Computed values

crystal & symmetry & theory & remark & mixing energy relative to YSc₃O₆ and YAl₃O₆ in the R3̄ structure [meV atom⁻¹] \\
\hline
YSc2AlO6 & R3 & r2SCANh & doubtful: it includes the strain energy of another functional's geometry & 15.75 \\